Computed values

We ran r2SCAN-D4//ωB97X-D3(BJ) on the gas-phase dissociation O2 → O + O (parent molecule: oxygen) (remark: not checked against measurements) and found that its 0 K bond dissociation energy is 5.50 eV. When Hf on Si's site next to interstitial H in alpha-quartz SiO2 (P3221) (net spin 1 μB at charge 0 and 0 μB at charge -1, in a metastable form at charge -1) is calculated with DFT-HSE06 (remark: one charge is never the lowest (negative U); one vibration describes it poorly; from an extrapolated curve; such barriers missed their lab check, and real ones can be far lower), the classical activation energy for hole capture at charge -1, from the CC diagram is 2.02 eV. We ran r2SCAN on rescaled PBEsol geometries on a freestanding 2.97-nm-thick (0001)-oriented thin film of hexagonal Co (No. 194) (15-layer slab at 300 K, current in the [11-20] direction) (remark: not checked against measurements) and found that its ballistic electrical conductance per unit transverse length is 39.9 G₀/nm, its Sharvin conductance per unit area is 1.03 ×10¹⁵ S/m², its ballistic conductance per unit area relative to bulk is 0.973, its conductivity normalised by its bulk value at the same constant τ is 1.03 and its G↑/(G↑ + G↓) in the ballistic limit (↑ = majority spin) is 54 %. When gaseous AsFBr⁻ (singlet, anion of: bromofluoroarsenic) is calculated with ωB97X-D3(BJ) (remark: a ground state's spin is unsure), the vibrational wavenumber in the harmonic approximation (mode 1 out of 3, lowest first) is 157 cm^-1, the vibrational wavenumber in the harmonic approximation (mode 2 out of 3, lowest first) is 257 cm^-1 and the vibrational wavenumber in the harmonic approximation (mode 3 out of 3, lowest first) is 569 cm^-1. We ran CCSD(T)//PBE0-D3(BJ) on the gas-phase reaction Ru(EtCp)(dmpd) + HF → Ru(dmpd)F + EtCpH (dmpd: 2,4-dimethylpentadienyl) (remark: not checked against measurements; the saddle lies below the separated products; the barrier from the reactants' complex may be much higher) and found that its enthalpy of activation at 298 K (one step, relative to separated reactants) is 151.2 kJ mol⁻¹. When the reaction Ru(dmbd)* → Ru(CH3C(CH2)C(CH2)CH2)* + H* on Ru(10-15) (dmbd: 2,3-dimethylbutadiene) is calculated with harmonic transition-state theory on r2SCAN+rVV10//rev-vdW-DF2 (remark: the same calculation in rev-vdW-DF2 missed its lab check on barriers; the barrier may be too low, as DFT didn't follow the whole path), the log10 k_fwd (s⁻¹) at 200 °C is 9.7, the log10 k_fwd (s⁻¹) at 300 °C is 10.3, the log10 k_fwd (s⁻¹) at 400 °C is 10.7 and the log10 of the site-normalized backward rate constant in s⁻¹ at unit coverages, 300 °C is 4.1. When gaseous RhCp(NH3) (name: ammine(cyclopentadienyl)rhodium) is calculated with ωB97M-V//ωB97X-D3(BJ) (remark: not checked against measurements; the ion is at best metastable; a dipole-bound anion wouldn't show in this basis), the adiabatic electron affinity including structural rearrangement of the anion is -0.03 eV. We ran transition-state theory on HSE06-D3(BJ)//r2SCAN+rVV10 on the reaction O-H* + MoCl5 → O-MoCl4* + HCl on β-Si₃N₄(0001) with 6.0 × 10¹⁴ cm⁻² OH and 6.0 × 10¹⁴ cm⁻² NH (in-plane cell area 1.50 nm², pressure of the gas 10 Pa) (remark: r2SCAN+rVV10 missed its lab check on sticking probabilities; a higher saddle may lie on the way; includes a surface proton's move; the slab has a lower form) and found that its log10(net TOF / s⁻¹) at 150 °C, without competing reactions is -6.4, its log10(net TOF / s⁻¹) at 250 °C, without competing reactions is -2.7, its log10(net TOF / s⁻¹) at 350 °C, without competing reactions is -0.7 and its log10(net TOF / s⁻¹) at 450 °C, without competing reactions is -0.5. When tetragonal (P42/nmc) HfO2 with Y on 12.5% of the cation sites and compensating vacancies on 3.12% of the O sites, with the dopants filling adjacent cation planes in turn, normal to the polar phase's a axis (relaxed lattice, Hf₂₈Y₄O₆₂ simulation cell) is calculated with r2SCAN+rVV10 (remark: the tetragonal cell is distorted, and is tetragonal only on average), the average Bader charge per Y atom is 2.26 e, the average Bader charge per Hf atom is 2.73 e and the average Bader charge per O atom is -1.38 e. We ran PBEsol on HSE06 geometries on the point defect Cr_Ga in beta-Ga₂O₃ (No. 12) (charge +2, spin 1/2, on the Ga site with 4 O at a mean 1.84 Å, about Cs symmetry, nucleus: Ga with 6 O at 1.91 to 2.13 Å, 3.44 Å from the atom with the most spin, mean of 2 alike) and found that its C_Q(⁶⁹Ga) is 17.4 MHz and its spin density integrated over the atom's Voronoi cell is 0.007 electrons. We ran RPBE on the Lu vacancy on Al-terminated C15 Al2Lu(111) (ideal cut, lowest-energy termination) (remark: not checked against measurements) and found that its effective formation energy (stoichiometric bulk reference, 300 °C) is 2.40 eV. We ran PBEsol on rescaled r2SCAN geometries on a freestanding [010]-oriented nanowire, 0.58 nm in diameter, of orthorhombic IrSi (No. 62) (6 atoms per unit cell, composition Ir₃Si₃, T = 300 K, transport along the wire axis) (remark: not checked against measurements; its moments gain little, and may vanish with more k-points) and found that its Sharvin conductance at a Fermi-level offset of -0.2 eV is 2.11 G₀, its Sharvin conductance at a Fermi-level offset of -0.1 eV is 2.14 G₀, its Sharvin conductance at a Fermi-level offset of +0.1 eV is 2.17 G₀ and its Sharvin conductance at a Fermi-level offset of +0.2 eV is 2.80 G₀. We ran B2GP-PLYP-D3(BJ)//ωB97X-D3(BJ) on the gas-phase EI fragmentation pathway CoH(CO)₃ + e⁻ → [CoH(CO)₂]⁺ + CO + 2e⁻ (remark: not checked against measurements; spin-contaminated) and found that its minimum energy thermochemically required for the reaction at 0 K is 10.19 eV. We ran PBEsol on r2SCAN geometries on the coherent twin boundary with (10-12) as the twin plane in hexagonal Mg (No. 194) (remark: not checked against measurements) and found that its fault energy per unit area is 129 mJ/m². We ran LC-ωPBE-D3(BJ)/SMD//B3LYP-D4 with no outer waters on the reaction of [In(H₂O)₆]³⁺ with H₂PO₂⁻ in water to give [In(H₂PO₂)(H₂O)₅]²⁺ and H₂O (ligand, in any protonation state: hypophosphite) (remark: the same calculation in ωB97M-V/SMD missed its lab check; the method's mean absolute error on like measurements is 8.8 log units) and found that its log stability constant (log₁₀ K) at 25 °C is 11.6. We ran HISS on a Ga dangling bond (backed by three As) near the interface of HfO2 on GaAs(110) (0.9 Å into the GaAs from interface 1, the upper (110) face of GaAs against HfO2) (remark: one site in one model; shallow levels aren't counted) and found that its stable defect charge at E_F − E_V = 0, with E_V that of GaAs is 1 e and its favored charge state under n-type-limit conditions, E_F = E_C of GaAs is -1 e.